With TASK, we obtain for a Nb-for-W substitution (Nb_W) in K2WO3S [P-1] (1 in 4) a calculated largest gap near E_F of 2.940 eV and a calculated gap between the highest occupied and lowest unoccupied levels of 1.255 eV.
Calculations on a neutral O-site vacancy (V_O) (site 1 of 3) in InWO4F [C2/m] (42-atom cell) with DD-r²SCANH yield a calculated largest gap near E_F of 6.185 eV and a calculated gap between the highest occupied and lowest unoccupied levels of 6.185 eV.
With GGA-PBEsol, we obtain for a (11-20) film of PtAg3 (about 8 Å thick ({110} on the underlying cubic axes)) (remark: doubtful) a mean density of states in a window of roughly ±0.2 eV centred on E_F of 0.411 states/eV per atom.
Calculations on a neutral B interstitial in V2Al [I4/mmm] (27-atom cell, Al-rich) with rev-vdW-DF2 (remark: doubtful: it includes the strain energy of another functional's geometry) yield a formation enthalpy of 0.73 eV.
Calculations on As substituting for Ge (next to 5 Ge, 2 Mo and 3 Ti) in TiMo2Ge6 [C222] (1 in 24) with r²SCAN yield a lattice parameter a of 4.897 Å, a b of 8.427 Å, a c of 6.664 Å, a mean dopant–neighbour distance over the 10 closest atoms of 2.746 Å and a relative change in volume per atom of 0.097 %.
Calculations on a neutral Co interstitial in Co9B2Ge4 [I-42m] (30-atom cell, from the pure elements) with r²SCAN yield a formation enthalpy of 1.00 eV.
Calculations on a neutral Sc-site vacancy (V_Sc) in ScPt4Al3 [R-3m] (32-atom cell) with r²SCAN yield a mean density of states in a window of roughly ±0.4 eV centred on E_F of 0.326 states/eV per atom.
With GGA-PBEsol, we obtain for the (010) surface of BeZnS2 [Pmc21] (18.8 Å film) a CBM depth below vacuum of 2.96 eV.
With r²SCAN, we obtain for BaAuFeF6 [C2] (remark: doubtful: two programs disagree under PBEsol) a highest spin moment of any atom of 4.256 Bohr magnetons.
Calculations on Fe4ZnGa [C2/m] with HISS yield a net magnetization of 1.80 μB/atom.
With r²SCAN+rVV10, we obtain for Ir substituting for Zn in ZnTe [F-43m] (1 in 16) a total magnetization of the cell of 3 Bohr magnetons and a highest spin moment of any atom of 1.413 Bohr magnetons.
Calculations on a U2Ru2Sn(100) slab [P4/mbm] (3.7 Å film) with r²SCAN+SOC yield a mean density of states in a window of roughly ±0.2 eV centred on E_F of 2.800 states/eV per atom.
With MEAM (force field), we obtain for VPd7 [I4/mmm] a lowest optical-branch frequency at the BZ center (negative for an imaginary mode) of 101.0 1/cm.
With rev-vdW-DF2, we obtain for a Cl-for-S substitution (Cl_S) (next to 3 Sn) in WSn3S4Se4 [R3m] (1 in 8) (remark: doubtful: the average over energy may be far from the value at the Fermi level itself, and can even change the other way) a mean density of states in a window of roughly ±0.4 eV centred on E_F of 0.430 states/eV per atom.
With PET-OMat-S (machine-learned potential), we obtain for a Hf-for-Au substitution (Hf_Au) in L12 AuCu3 (1 in 8) a substitutional energy of 0.18 eV.
Calculations on a TaNiGa(10-10) slab [P-62m] (10.9 Å film) with r²SCAN yield an E_vac − E_F of 4.29 eV.
Calculations on a neutral As-on-Fe antisite in Sr3Cu2Fe2As4 [P-3m1] (33-atom cell) with HSE06 yield a mean density of states in a window of roughly ±0.4 eV centred on E_F of 0.132 states/eV per atom, a spin polarisation near the Fermi level of -30.19 %, a total magnetization of the cell of 18.66 Bohr magnetons and a highest spin moment of any atom of 3.547 Bohr magnetons.
With r²SCAN, we obtain for a neutral Mg-on-Cu antisite (Mg_Cu) in Mg3Y2Cu [R-3m] (24-atom cell, from the pure elements) a formation enthalpy of -0.14 eV.
With r²SCAN, we obtain for a Re-for-Pt substitution (Re_Pt) (next to 12 Pt) in Pt7Cu [Fm-3m] (1 in 28) (remark: doubtful) a substitutional energy of -1.13 eV.
With GGA-PBEsol, we obtain for Li2AgMnCl6 [P1] a highest spin moment of any atom of 3.628 Bohr magnetons.
With r²SCAN, we obtain for In3Al3GaP2As5 [Cm] a harmonic mean of the directional hole effective masses of 0.220 mₑ, a polycrystalline shear modulus in the Voigt-Reuss-Hill approximation of 39.29 GPa, a Hill Young's modulus E_H of 99.30 GPa, an enthalpy of mixing ΔH_mix from the Cm end members In3Al4P2As5 and In3Ga4P2As5 of 1.678 meV per atom, a Poisson's ratio (Voigt–Reuss–Hill average) of 0.264 and an empirical Vickers hardness estimate of 5.933 GPa.
With HSE06, we obtain for the (100) surface of AgAl [P4/mmm] (4.3 Å film) (remark: doubtful) an E_vac − E_F of 4.23 eV.
With r²SCAN, we obtain for a neutral Al-site vacancy (V_Al) (site 4 of 5) in Al5PAs2Sb2 [R3m] (70-atom cell) (remark: doubtful) a total magnetization of the cell of 1.003 Bohr magnetons.
With BEEF-vdW, we obtain for a neutral Sb vacancy (5-fold site) in Ca2Rh4InSb3 [P-4m2] (30-atom cell, from the pure elements) (remark: doubtful: it includes the strain energy of another functional's geometry) a formation enthalpy of 2.72 eV.
With r²SCAN+SOC, we obtain for a neutral Nb-site vacancy (V_Nb) (site 5 of 5) in Nb12PtSn3 [Pmmm] (32-atom cell) a mean density of states in a window of roughly ±0.4 eV centred on E_F of 0.928 states/eV per atom.
With HSE06, we obtain for a VW3(110) slab [Fm-3m] (8.8 Å film) (remark: doubtful) a mean density of states in a window of roughly ±0.2 eV centred on E_F of 0.481 states/eV per atom.
With HSE06, we obtain for a Fe2CoNi3(100) slab [Cmmm] (3.5 Å film) a net magnetization of 1.85 μB/atom.
Calculations on a Ni-for-Pd substitution (Ni_Pd) in MgPtPd2 [P4/mmm] (1 in 16) with r²SCAN yield a lattice parameter a of 3.930 Å, a c of 3.900 Å, a mean dopant–neighbour distance over the 12 closest atoms of 2.736 Å and a relative change in volume per atom of -0.804 %.
Calculations on HoOH [F-43m] with SevenNet-l3i5+D3(BJ) (machine-learned potential) yield a mean atomic volume of 12.4 Å3/atom.
Calculations on B substituting for Si (site 1 of 4) in WMoSi4C6 [P3m1] (1 in 16) with GGA-PBEsol yield a mean density of states in a window of roughly ±0.4 eV centred on E_F of 0.317 states/eV per atom.
Calculations on Ti6Al2PN [C2/m] with HSE06 yield an E_form of -0.85 eV per atom.
Calculations on Sr2CoReO6 [P2_1/c] with BEEF-vdW (remark: not the ground state) yield a highest spin moment of any atom of 2.334 Bohr magnetons.